Calculated properties

[r2SCAN] baddeleyite (ZrO₂), Ti-for-Zr substitution complexed with a native O interstitial, charge +2, C1 symmetry, local vibrational mode: the only one: proportion of the vibrational mode's kinetic energy localised on the oxygen of the defect = 0.49, mode kinetic energy fraction on O at 1.45 Å from the defect's O = 0.28, mode kinetic energy fraction on O at 1.48 Å from the defect's O = 0.20
[r²SCAN + T-matrix and Boltzmann transport] ZB GaAs, Si in an interstitial position, charge +2, no free-carrier scattering, 1e20 defects/cm³, 300 K, relaxation-time approximation (remark: this method missed its lab check on dopants that give free carriers; the defect's scattering is probably a little low): phonon frequency at 50% cumulative lattice thermal conductivity = 1.4 THz, MFP at the 50% point of the phonon thermal conductivity accumulation function = 350 nm
[HSE06-D3(BJ)//r²SCAN+rVV10] model native oxide of Mo: a-MoO₃, 4.1 OH nm⁻², reaction Ru(C6H6)(chd) → Ru(C6H6)* + chd (Ru(C6H6)(chd) = (benzene)(1,3-cyclohexadiene)ruthenium), 1.46 nm² cell (remark: not checked against measurements; one patch of a glass that a learned potential made): E(separated products) − E(separated reactants) = -0.36 eV
[RPBE + defect scattering theory] PtAl (P213), interstitial N (remark: not checked against measurements; only the initial slope, as a whole at.% may add far less): Δρ_0/c in the dilute limit = 92.3 μΩ cm per at.%
[HSE06] hexagonal La₂O₃ (P3̄m1), Cr-for-La substitution (remark: this method missed its lab check): max. stable charge state q = 3 e, lowest stable charge state q = -3 e
[rev-vdW-DF2//r²SCAN+rVV10] NiCp2 adsorbed on bare Ge(100), with buckled dimers (p(2×2)), coverage 0.78 per nm², intact (remark: the same calculation in r2SCAN+rVV10 missed its lab check; partly dissociated, with a bond stretched by over 18%): adsorption energy, defined as E(adsorbate/surface) − E(surface) − E(free adsorbate) = -2.02 eV
[rev-vdW-DF2] Al(C₂H₅)Cl₂ adsorbed on the Al-terminated Al₃Ta(110) surface: minimum bond length from adsorbed-species aluminum to surface tantalum = 2.80 Å, shortest aluminum-aluminum bond from adsorbate to surface = 2.99 Å, minimum bond length from adsorbed-species chlorine to surface aluminum = 2.35 Å, d(Al–C) in the adsorbate = 1.99 Å, r(C–C) within the adsorbate = 1.53 Å, longest intra-adsorbate Al-Cl bond length = 2.40 Å
[HSE06-D3//r²SCAN+rVV10] SiMe2Cl2 adsorbed on bare α-Al2O3(0001), coverage 0.73 per nm², intact (remark: not checked against measurements; at best metastable, as a reacted form is lower in r2SCAN+rVV10): adsorption energy, defined as E(adsorbate/surface) − E(surface) − E(free adsorbate) = -1.27 eV
[r²SCAN + Landauer transport] bcc W(110) / 7 atomic planes of Ta-terminated rock-salt TaN(111) / fcc Cu(111) junction, listed from the bottom up, matched at 10:9:12 surface cells, strained by up to 4.1%, each crystal's close-packed rows turned from the last one's by 0° then 29° (remark: this method missed its lab check on sharp joins of pure metals; an idealized interface; a lower structure may exist): AR = 3.38 fΩ m², mean electron reflectance for upward incidence from the lower W = 73.0 %, mean reflection coefficient for electrons arriving from the top Cu layer = 79.7 %, specific Landauer conductance (per unit area) = 0.2259 ×10¹⁵ S/m²
[optB88-vdW//rev-vdW-DF2] dissociation of adsorbed N₂H₄ into adsorbed NH₂NH and H on Ru(101̄5) (remark: not checked against measurements): reaction energy E_rxn, non-interacting separate adsorbates = -0.52 eV
[LDA on r²SCAN+rVV10 geometries] vacuum-separated HfO₂ (100) slab containing 6 cation planes and constructed from the non-centrosymmetric orthorhombic structure (space group Pca2_1), polar axis c, 1×2 cell, bare, doped with 2 Gd for Hf and 1 O vacancy per 51 Å² cell, dopants in the second cation layer (remark: the same calculation in r2SCAN+rVV10 missed its lab check; the doped film is only metastable with the dopants in the middle): dopant segregation energy relative to the middle of the slab (negative = favorable) = -0.246 eV per Gd
[r²SCAN ΔSCF] HfZrO4 (Pc), Si on Hf's site next to a vacancy of O, polar orthorhombic phase, Hf and Zr in alternate (001) planes, charge +2, on the O site with 2 Hf at 2.04 to 2.14 Å and 1 Zr at 2.17 Å, atom: O with 1 Si at 1.68 Å, 2 Zr at 2.24 to 2.74 Å and 1 Hf at 2.77 Å, 1.7 Å from the defect (remark: such values missed their lab check): O 1s XPS chemical shift vs. the equivalent site in the defect-free crystal = 0.64 eV, O 1s binding energy minus its site-averaged value in the defect-free lattice = 0.87 eV, initial-state O 1s binding-energy shift with respect to the corresponding site in the pristine crystal = 0.47 eV, final-state contribution to the O 1s core-level shift relative to the same site in the perfect crystal = 0.17 eV
[HSE06 on r²SCAN geometries] cubic GaSb (F4̄3m), bismuth on an antimony site at a coherent twin boundary (CTB) on (111), a rotation twin, charge 0 (remark: not checked against measurements): E_seg at the site nearest the fault plane, negative for binding = -0.009 eV
[r2SCAN] hexagonal AlN (P6₃mc), wurtzite structure, in tension along [2-1-13], other stresses relaxed (remark: not checked against measurements): engineering tensile strain at peak stress = 24.2 %
[HSE06 on r²SCAN+rVV10 geometries] polar orthorhombic (Pca21) ZrO2 with Ta on 3.12% of the cation sites and N on 1.56% of the anion sites, stress-free, one quasi-random Zr31TaO63N cell, lowest unconstrained path found for polarization reversal in 32 formula units (remark: not checked against measurements; its saddle is one of uniform reversal): transition-state energy for polarization switching, relative to the initial polar state = 40.4 meV per formula unit
[transition-state theory on HSE06-D3(BJ)//r²SCAN+rVV10] α-cristobalite SiO2(101) with 4.9 single silanols per nm², etch step (*O)2Si(OH)2 + HF(g) → (*O)SiF(OH)2 + *OH (HF breaking the Si-O back bond; once the site has reacted with 1 H2O), 1.63 nm² cell (remark: r2SCAN+rVV10 missed its lab check on barriers): log10 of the reaction rate per free site in s⁻¹ from the gas phase at 1 Torr and 25 °C = -12.3, log10 of the reaction rate per free site in s⁻¹ from the gas phase at 1 Torr and 250 °C = -6.4, log10 of the reaction rate per free site in s⁻¹ from the gas phase at 1 Torr and 600 °C = -3.2, log₁₀ of the surface reaction rate constant k (s⁻¹) from the adsorbed state at 25 °C = -12.0, log₁₀ of the surface reaction rate constant k (s⁻¹) from the adsorbed state at 250 °C = -1.8, log₁₀ of the surface reaction rate constant k (s⁻¹) from the adsorbed state at 600 °C = 3.5